{"formula": "VPtGe", "sg": "P21/m", "xc": "vdW-DF-cx", "near-Fermi-level density of states (DOS, window half-width ≈ 0.2 eV) [states/eV per atom]": 0.528}
{"formula": "BaGeF6", "sg": "Fm-3m", "xc": "DFT-LDA", "Hill shear modulus [GPa]": 17.04, "isotropic Young's modulus in the Voigt–Reuss–Hill (VRH) scheme [GPa]": 46.66, "c11 [GPa]": 159.9, "c12 [GPa]": 9.26, "c44 [GPa]": 1.76}
{"formula": "rock-salt CdSe", "xc": "MS-PBEl", "remark": "doubtful", "near-Fermi-level density of states (DOS, window half-width ≈ 0.4 eV) [states/eV per atom]": 0.292}
{"formula": "BiSc3Te6", "sg": "R3m", "xc": "r2SCAN+rVV10", "volume [Å3/atom]": 31.3}
{"formula": "La2SSeH2", "sg": "P-3m1", "xc": "MACE-MPA-0+D3(BJ) (machine-learned potential)", "Hill shear modulus [GPa]": 51.98, "isotropic Young's modulus in the Voigt–Reuss–Hill (VRH) scheme [GPa]": 128.3, "c11 [GPa]": 158.0, "c12 [GPa]": 48.82, "c13 [GPa]": 47.79, "c33 [GPa]": 122.7}
{"formula": "InGa4P2Sb3", "sg": "R3m", "case": "pressure: 4 GPa", "xc": "r2SCAN meta-GGA", "volume [Å3/atom]": 25.0}
{"formula": "Ru2Pt", "sg": "I4/mmm", "xc": "optB86b-vdW", "formation energy from the elements [eV atom⁻¹]": -0.01}
{"formula": "ZrCr5Ga2", "sg": "P-4m2", "xc": "MACE-MPA-0 (machine-learned potential)", "formation energy from the elements [eV atom⁻¹]": 0.02}
{"formula": "Ti3Mn2Fe", "sg": "P4/mmm", "xc": "DFT-LDA", "near-Fermi-level density of states (DOS, window half-width ≈ 0.2 eV) [states/eV per atom]": 0.904, "maximum atom-resolved spin moment [μ_B]": 0.000}
{"formula": "CaPt3Si", "sg": "I4mm", "xc": "PET-OMat-S (machine-learned potential)", "lowest optical-branch frequency at the BZ center (negative for an imaginary mode) [cm^-1]": 89.05}
{"formula": "HfZr2C", "sg": "Cmmm", "xc": "HSE06 hybrid DFT", "near-Fermi-level density of states (DOS, window half-width ≈ 0.2 eV) [states/eV per atom]": 0.411, "mean Fermi speed [10⁵ m/s]": 5.317}
{"formula": "ScNbO4", "sg": "Cmc21", "case": "+0.8% biaxial strain in the (001) plane", "xc": "AM05", "strain-induced change in total energy [meV atom⁻¹]": 1.452, "avg. in-plane stress (+ = tension) [GPa]": 2.264}
{"formula": "LaAuO2", "sg": "R-3m", "xc": "GGA-PBEsol", "volume [Å3/atom]": 18.9}
{"formula": "Sn3Ge2Pb", "sg": "I-4m2", "xc": "SevenNet-0 (machine-learned potential)", "c44 [GPa]": 7.31, "VRH Poisson's ratio": 0.404, "longitudinal sound velocity v_l (polycrystalline) [km/s]": 2.828, "transverse sound velocity v_t of the polycrystalline aggregate [km/s]": 1.137, "elastic Debye temperature θ_D [K]": 118.7}
{"formula": "zinc-blende InP", "sg": "F-43m", "case": "-1% biaxial strain in the (110) plane", "xc": "HSE06 hybrid DFT", "calculated direct gap E_g,dir [eV]": 1.399, "strain-induced change in total energy [meV atom⁻¹]": 2.223, "avg. in-plane stress (+ = tension) [GPa]": -1.395, "lab value": "unstrained InP (zinc blende, F-43m): band gap 1.34 eV (300 K)"}
{"formula": "NiCo2Sn2", "sg": "P-6m2", "xc": "PBEsol+SOC", "remark": "not the ground state", "net magnetic moment μ [μB/atom]": 0.40}
{"formula": "InGaAlP3", "sg": "P3m1", "xc": "TASK", "calculated band gap E_g [eV]": 2.16}
{"formula": "CSe2", "sg": "Cmce", "case": "pressure: 3 GPa", "xc": "PBEsol+D3(BJ)", "lowest optical-branch frequency at the BZ center (negative for an imaginary mode) [cm^-1]": 60.68}
{"formula": "Ga2AlAsTe3", "sg": "Cm", "xc": "GGA-PBEsol", "formation energy from the elements [eV atom⁻¹]": -0.31}
{"formula": "Mg2Zn2S3O", "sg": "Cm", "xc": "HSE06 hybrid DFT", "calculated band gap E_g [eV]": 2.56}
{"formula": "CsCuC2", "sg": "P42/mmc", "case": "-0.75% [110] uniaxial strain", "xc": "r2SCAN meta-GGA", "strain-induced change in total energy [meV atom⁻¹]": 0.023, "uniaxial stress σ (positive in tension) [GPa]": -0.037}
{"formula": "ScGaAlN3", "sg": "P-3m1", "xc": "HSE06 hybrid DFT", "calculated band gap E_g [eV]": 1.81}
{"formula": "AgSnSb2", "sg": "Cmmm", "xc": "HSE06 hybrid DFT", "calculated band gap E_g [eV]": 0.00}
{"formula": "GaAl2B2N5", "sg": "R3m", "xc": "GGA-PBEsol", "bulk modulus [GPa]": 237}
{"formula": "BiRhI6", "sg": "C2", "case": "-2.25% [100] uniaxial strain", "xc": "rVV10", "strain-induced change in total energy [meV atom⁻¹]": 1.393, "uniaxial stress σ (positive in tension) [GPa]": -0.518}
{"formula": "PN", "sg": "C2/m", "xc": "r2SCAN+D3(BJ)", "volume [Å3/atom]": 19.7}
{"formula": "WCu2In", "sg": "P4/mmm", "xc": "GGA-PBEsol", "(ρλ)_avg over directions [10⁻¹⁶ Ω m²]": 12.46, "resistivity–mean free path product in the basal plane [10⁻¹⁶ Ω m²]": 12.01, "ρλ product along [001] [10⁻¹⁶ Ω m²]": 13.46, "VRH Poisson's ratio": 0.340, "longitudinal sound velocity v_l (polycrystalline) [km/s]": 4.434, "transverse sound velocity v_t of the polycrystalline aggregate [km/s]": 2.185}
{"formula": "La4AlGa3", "sg": "Cm", "xc": "r2SCAN meta-GGA", "near-Fermi-level density of states (DOS, window half-width ≈ 0.4 eV) [states/eV per atom]": 0.911, "highest Gamma-point phonon wavenumber of the calculated cell [cm^-1]": 271.0}
{"formula": "Cr2GaC", "sg": "C2/m", "xc": "GGA-PBEsol", "unit-cell parameter a [Å]": 4.914, "b-axis length [Å]": 2.838, "unit cell dimension c [Å]": 6.494, "crystallographic density D_x [g cm⁻³]": 7.035, "avg. NN distance r_NN [Å]": 2.122, "mean bond length at the Ga site for 12-fold coordination [Å]": 2.751, "lab value": "Cr2GaC (P63/mmc): density 6.81 g/cm³ (theoretical density from lattice parameters)"}
{"formula": "InGaAl2N4", "sg": "C2/m", "xc": "PBE0", "lowest optical-branch frequency at the BZ center (negative for an imaginary mode) [cm^-1]": 148.2}
{"formula": "NbAs", "sg": "I41md", "case": "(110)-plane biaxial strain: +1%", "xc": "r2SCAN+rVV10", "strain-induced change in total energy [meV atom⁻¹]": 4.202, "avg. in-plane stress (+ = tension) [GPa]": 3.805}
{"formula": "Mn3ZnC", "sg": "Pm-3m", "case": "+1.2% biaxial strain in the (110) plane", "xc": "GGA-PBEsol", "near-Fermi-level density of states (DOS, window half-width ≈ 0.2 eV) [states/eV per atom]": 0.971, "spin polarization P close to the Fermi level [%]": -21.88, "maximum atom-resolved spin moment [μ_B]": 1.906, "strain-induced change in total energy [meV atom⁻¹]": 2.001, "avg. in-plane stress (+ = tension) [GPa]": 2.361, "lab value": "unstrained Mn3ZnC (cubic, Pm-3m): ordered moment 1.6 μB (for Mn, ferromagnetic cubic phase, between 233 K and 380 K)"}